Computed values

1. one Ag atom on free-standing monolayer 1T-SnS2 with one S vacancy in the upper face, at the transition state for passing through: r2SCAN+rVV10 height above the mid-plane of the sheet 0.41 Å, q_Bader(Ag) 0.03 e, Ag magnetic moment (Hirshfeld) 0.11 μB, total magnetisation 1 μB, distance of closest approach between Ag and Sn atoms 2.54 Å, distance of closest approach between Ag and S atoms 2.67 Å
2. a-InGaZnO4 cooled at a rate of 3 × 10¹² K/s, Zn atom (neighbours O at 1.95, 1.95, 1.96 and 2.00 Å; nearest metal In at 3.00 Å; 4.76 Å from the defect) at an O vacancy (charge +1; the missing O was bonded to 2 Ga and 1 Zn; nearest metals Ga at 1.8 Å, Zn at 2.0 Å, Ga at 2.6 Å, Ga at 3.0 Å and Zn at 3.5 Å): LAK on r2SCAN geometries (remark: not checked against measurements; a learned potential made the glass; the isotropic part lacks core polarization; this form is never the stable one in HSE06) isotropic ⁶⁷Zn hyperfine coupling constant 11.8 MHz, ⁶⁷Zn hyperfine principal value (smallest in magnitude) 10.7 MHz, principal ⁶⁷Zn HFCC (middle in magnitude) 11.1 MHz, largest-magnitude principal value of the ⁶⁷Zn hyperfine tensor 13.8 MHz
3. Hf1 O2 (Pca21, No. 29), complex of hydrogen in an interstitial position and hydrogen in an interstitial position, charge 0, C1 symmetry, local vibrational mode: the 2nd highest of 4, a rattling of H2 mixed with its rotation, which is far from harmonic: DFT (r2SCAN) vibrational frequency in the harmonic approximation 1223 cm⁻¹, harmonic wavenumber with deuterium substituted for both of the defect's hydrogen atoms 882 cm⁻¹
4. gas-phase dissociative electron attachment e⁻ + Sb(NMe2) → Sb + NMe2⁻: CCSD(T)//ωB97X-D3(BJ) (remark: not checked against measurements; a ground state's spin is unsure) minimum energy thermochemically required for the reaction at 0 K 1.29 eV
5. aqueous cleavage of the Si-C bond of Si(OH)3-CH2NH2 (a cluster model of a low-k film, as made or after a plasma) by OH⁻, 3 further explicit waters, etchant at 1 mol/L, associative path: ωB97M-V/C-PCM//B3LYP-D4 (remark: this method missed its lab check) G(reactant complex) − G(separated reactants) at 25 °C -13.4 kJ mol⁻¹, G_rel of the 1st TS (forming Si–O bond, 25 °C, zero at separated reactants) 72.7 kJ mol⁻¹, ΔG(INT) vs. separated reactants (adduct, 25 °C) 48.2 kJ mol⁻¹, G(TS2) − ΣG(isolated reactants) for Si–C bond breaking with H transfer at 25 °C 90.2 kJ mol⁻¹, product-complex free energy at 25 °C, referenced to the free reactants -122.2 kJ mol⁻¹
6. gaseous AlMe(iBu), name: isobutyl(methyl)aluminium: ωB97M-V//ωB97X-D3(BJ) (remark: not checked against measurements) vertical ionisation energy (VIE) 6.60 eV, vertical electron affinity (VEA) 0.64 eV, adiabatic electron affinity 1.03 eV, vertical detachment energy of the anion 1.25 eV
7. layered perovskite Sr3Ti2O7 (Ruddlesden-Popper type) with Sn occupying 2 of the Ti sites in every 2 formula units, lowest arrangement found, stress-free, space group P21/m: r2SCAN+rVV10 (remark: not checked against measurements) effective coordination number of Sn 6, maximum Sn displacement from the ideal position 0.04 Å, mean bond distance around Ti 1.952 Å, shortest nearest-neighbour bond length at Ti sites 1.934 Å, effective coordination number of Ti 6, maximum Ti displacement from the ideal position 0.08 Å
8. dissociation of NiPr into (CH3)2CN and H in the gas phase, parent molecule: isopropylnitrene: PBE0-D3(BJ)//ωB97X-D3(BJ) (remark: not checked against measurements) bond dissociation energy (BDE) at 0 K 1.18 eV
9. rocksalt MgO with 2 Mg replaced by Ca in a supercell of 16 formula units, one quasi-random cell, stress-free, space group Fmmm, pseudocubic axes a ≤ b ≤ c: PBEsol on r2SCAN+rVV10 geometries (remark: not checked against measurements) a-axis Born effective charge averaged over the O atoms -2.03 e, ⟨Z*bb⟩ of O -2.03 e, avg. O Born effective charge (BEC, cc component) -2.03 e
10. first transition state in the aqueous cleavage of the Si-O bond of Si(OH)2-O in the ring Si(OH)2O(Si(OH)2O)3 (a cluster model of SiO2) by HF2⁻, 3 further explicit waters, etchant at 1 mol/L, associative path; at this point: Si-F forms and H transfer: ωB97M-V/SMD//B3LYP-D4 Wiberg bond index (WBI) for the Si-O bond to the departing group 0.71, charge of the central Si in Knizia's intrinsic atomic orbital scheme 1.93 e, IAO-derived partial atomic charge on the O being displaced -1.02 e, Wiberg bond index (WBI) for the incipient Si–F bond 0.20
11. clean Ru(0001), ordered monolayer of the carboxylic acid C3H6O2 (R-COOH → RCOO* + ½ H2, R = ethyl), 3.97 molecules per nm², 1 per cell: optB88-vdW on rev-vdW-DF2 geometries (remark: not checked against measurements) average reaction energy per adsorbate (uncoated surface and gas as reference, negative = favourable) -1.58 eV
12. a-InGaZnO (In:Ga:Zn = 2:3:1), O atom (bonded to 2 In and 1 Ga; 3.96 Å from the defect) at an O vacancy (charge +2; the missing O was bonded to 1 In and 2 Ga; nearest metals In at 2.2 Å, Ga at 2.2 Å, Ga at 2.3 Å, In at 3.4 Å and Zn at 3.4 Å): DFT (r2SCAN) (remark: not checked against measurements; a learned potential made the glass; without the cell's charged background, about 0.2 eV higher per unit of positive charge; with the core hole its sign may differ) initial-state O 1s core-level binding energy shift relative to the O average in the defect-free film 0.20 eV, defect-induced initial-state shift in the O 1s binding energy of the same atom 0.34 eV
13. CoSi2(110) slab with one Cu atom substituted at the Si site 1.9 Å below its Co/Si-terminated surface: RPBE on rescaled rev-vdW-DF2 geometries (remark: the same calculation in rev-vdW-DF2 missed its lab check on pure metals) E_f(Cu_Si) with respect to solid Cu and Si 1.48 eV, segregation energy ΔE_seg referenced to a like site 3.8 Å beneath the surface (negative values favour this site) 0.14 eV
14. N3≡Si• dangling bond near the Si3N4/GaN(1-100) interface, 5.0 Å into the amorphous Si3N4 from interface 2, total charge 0, reaction: Si• + H2 → Si-H + H: r2SCAN + harmonic transition-state theory (remark: one path at one site in one model; the released atom ends up bonded, not free; an end point may not be fully relaxed; the bonds that change differ from those named; more than one step, with one saddle converged; only H's modes are counted; no tunnelling; not checked against measurements) forward H/D kinetic isotope effect at 125 °C 5.1, forward H/D kinetic isotope effect at 400 °C 2.9
15. a-MoO3 with 4.1 OH/nm² (Mo native oxide model), HfCl4 adsorbed on a full inhibitor layer of 3-hexyne (bound by hexyne + H* → C6H11*; 2.7 per nm²), less one molecule per cell,, 1.46 nm² cell: transition-state theory on rev-vdW-DF2//r2SCAN+rVV10 (remark: not checked against measurements; one patch of a glass that a learned potential made; with estimated vibrations) Arrhenius activation energy Ea,des for desorption of the intact molecule, T = 250 °C 0.85 eV, log10 of the molecular desorption rate constant in s⁻¹ at 150 °C 7.6, log10 of the molecular desorption rate constant in s⁻¹ at 250 °C 9.6, log10 of the molecular desorption rate constant in s⁻¹ at 350 °C 10.9
16. a polycrystalline fcc Rh interconnect line with a 1 nm nonconducting liner, trench twice as deep as wide, 295 K, diffuse walls, no grain boundaries: PBEsol + a Boltzmann-Landauer line model (remark: not checked against measurements; some of the line model's inputs missed their lab checks) unit-length resistance of the line at a trench width of 12 nm 272 Ω/μm